Computed values

Calculations on C17H15N3 (#2) with r²SCAN+rVV10 yield an electron DOS effective mass of 4.9 m_0, an electron effective density of states (Nc) at 300 K of 2.7e+20 cm⁻³, a CB1–CB2 separation of 0.09 eV, a hole effective mass of 17 m_0, a hole DOS effective mass of 8.7 m_0 and a N_v at 300 K of 6.5e+20 cm⁻³. With r²SCAN+rVV10, we obtain for Rb2La2TiS6 (#12) a formation enthalpy of -1.93 eV atom⁻¹. Calculations on ScMnPd14 (#123) with r2SCAN meta-GGA yield a maximum ρλ over the transport axes of 12.5 ×10⁻¹⁶ Ω m² and a transport spin polarization P_t of 1 %. With r2SCAN meta-GGA, we obtain for La2Mg4NiAg (Amm2) a L* of 84, a color coordinate a* of 0.00, a b* of 3 and a C* (CIELAB color) of 4. With r2SCAN meta-GGA, we obtain for Au2PdSn (I-4m2) a Sn 5p orbital occupancy per atom of 2.7 and a centre of gravity of the occupied Sn 5p states with respect to the Fermi energy of -4.28 eV. Calculations on Ca2RhN2 (#139) with r2SCAN meta-GGA yield an ε_2^inter(0.5 eV) of 20, an ε_2^inter(0.75 eV) of 23, an ε_2^inter(1 eV) of 11, an ε_2^inter(1.25 eV) of 6.7, an ε_2^inter(1.5 eV) of 4.3 and an ε_2^inter(2 eV) of 12. With r²SCAN+rVV10, we obtain for (NH4)2CuBr4·2H2O (#136) a shortest H–O distance of 0.98 Å, a shortest N–H distance of 1.03 Å, a shortest Cu–O distance of 1.94 Å, a shortest H–Br distance of 2.30 Å and a shortest Cu–Br distance of 2.42 Å. With r2SCAN meta-GGA, we obtain for Sr2RhSi (Amm2) a volume of 27.9 Å³ per atom. With r2SCAN meta-GGA, we obtain for HfNiRuGa (#216) a formation enthalpy of -0.55 eV atom⁻¹. With r2SCAN meta-GGA, we obtain for Sc5SeS4 (#166) a reflectivity (450 nm) of 20 %, a reflectivity (550 nm) of 60 %, a reflectivity (633 nm) of 72 % and a reflectivity (650 nm) of 75 %. With HSE06 hybrid DFT, we obtain for CsRb2Pb2Br7 (#12) a calculated min. direct gap of 2.60 eV, a calculated SOC-corrected band gap of 1.62 eV and a calculated direct band gap with SOC of 1.62 eV. Calculations on Ba3InPu2O9 (#1) with r²SCAN+U yield a volume of 16.1 Å³ per atom. Calculations on SrBi2HfO6 (#146) with r2SCAN meta-GGA yield an electron DOS effective mass of 2.7 m_0, an electron effective density of states (Nc) at 300 K of 1.1e+20 cm⁻³, a CB1–CB2 separation of 0.46 eV, a hole effective mass of 6.2 m_0, a hole DOS effective mass of 14 m_0 and a N_v at 300 K of 1.4e+21 cm⁻³. With r2SCAN meta-GGA, we obtain for Sc5Mg4Ag (#123) an Ag-site V_zz of -3.19 ×10²¹ V/m² and an asymmetry parameter η of the Ag EFG tensor of 0.00. With r²SCAN+U+rVV10, we obtain for Cs2VCl4F2 (#12) a mean net atomic charge of Cs from Bader analysis of 0.89 e, a mean net atomic charge of V from Bader analysis of 2.15 e, a mean net atomic charge of Cl from Bader analysis of -0.65 e and a mean net atomic charge of F from Bader analysis of -0.65 e. With r2SCAN meta-GGA, we obtain for Ca2Mg3Pt2 (#12) a mean Ca Bader volume of 15.1 Å^3, a mean Mg Bader volume of 11.4 Å^3 and a mean Pt Bader volume of 45.6 Å^3. With r2SCAN meta-GGA, we obtain for FrZn2HP2O8 (#64) an O 2p orbital occupancy per atom of 5.1 and a VBM-referenced center of mass of the occupied O 2p partial DOS of -2.81 eV. Calculations on Ni4Rh (#139) with r2SCAN meta-GGA yield a maximum ρλ over the transport axes of 7.39 ×10⁻¹⁶ Ω m² and a transport spin polarization P_t of 21 %. With r2SCAN meta-GGA, we obtain for SrAgIn2 (#160) an ε_1 at 633 nm of -5.2 and an imaginary part of the dielectric constant at a wavelength of 633 nm of 13. Calculations on CuSc2(P2O7)2 (#14) with r²SCAN+U yield a magnetic moment of 0.05 μB/atom. With r2SCAN meta-GGA, we obtain for SrIrAl5 (#123) a 400–700 nm absorption cross section per volume of a sphere in water in the small-particle limit of 17 μm²/μm³ and a 700–1350 nm absorption cross section per volume of a sphere in water in the small-particle limit of 5.5 μm²/μm³. With r2SCAN meta-GGA, we obtain for YScZn4 (P6/mmm) a Zn-site V_zz of 6.15 ×10²¹ V/m², an asymmetry parameter η of the Zn EFG tensor of 0.00, a modulus of the zinc nuclear quadrupole coupling e²Qq/h of 18.1 MHz and a highest NQR transition frequency for Zn of 5.44 MHz. Calculations on La2SiAs (#63) with r²SCAN+rVV10 yield a bare intraband plasma frequency ħω_p of 2.34 eV, a minimum unscreened plasma energy over polarizations of 1.66 eV, a lowest volume plasmon energy E_p of 12.63 eV, a solar absorptivity of the opaque material of 60 %, a visible light transmittance of a 10 nm film of 39 % and a bandwidth of hyperbolic dispersion of 0.00 eV. With r²SCAN+rVV10, we obtain for Fr2NbIBr5 (#107) a magnitude of the spin contribution to the niobium magnetic moment in the presence of SOC of 0.70 μB and a total spin magnetic moment with spin-orbit coupling of 1.00 μB per formula unit. Calculations on RbLi6SbO6 (#166) with r²SCAN + spin-orbit coupling yield a VB spin splitting of 0.00 meV, a spin-splitting parameter α of the valence band of 0.00 eV Å, a SOC-induced conduction-band spin splitting of 0.00 meV and a linear spin-splitting coefficient of the conduction band of 0.00 eV Å. With r²SCAN+U, we obtain for Rb3PuF6 (#5) a magnitude of the spin contribution to the plutonium magnetic moment in the presence of SOC of 4.22 μB and a total spin magnetic moment with spin-orbit coupling of 4.86 μB per formula unit. Calculations on Ba4OI6 (#186) with r²SCAN+rVV10 yield an electron DOS effective mass of 4.5 m_0, an electron effective density of states (Nc) at 300 K of 2.4e+20 cm⁻³, a CB1–CB2 separation of 0.00 eV, a hole effective mass of 8.1 m_0, a hole DOS effective mass of 11 m_0 and a N_v at 300 K of 8.7e+20 cm⁻³. Calculations on Zr4AuSnC2 (#187) with r2SCAN meta-GGA yield a total spin magnetic moment with spin-orbit coupling of 0.57 μB per formula unit. With r2SCAN meta-GGA, we obtain for Gd2WO6 (#15) a W-site V_zz of 28.5 ×10²¹ V/m² and an asymmetry parameter η of the W EFG tensor of 0.60. Calculations on Ti3Co4In (#123) with r2SCAN meta-GGA yield an ε_1 at 633 nm of 17 and an imaginary part of the dielectric constant at a wavelength of 633 nm of 29. Calculations on ScAg8Zn2 (#12) with r2SCAN meta-GGA yield a formation enthalpy of -0.08 eV atom⁻¹. With r²SCAN+U, we obtain for Zn2Mn3O8 (#12) an electron DOS effective mass of 1.4 m_0, an electron effective density of states (Nc) at 300 K of 4e+19 cm⁻³, an E(next same-spin CB) − E(lowest CB) of 0.40 eV, an energy of the opposite-spin conduction band minimum above the CBM of 0.48 eV, a hole effective mass of 2.8 m_0 and a hole DOS effective mass of 3.2 m_0.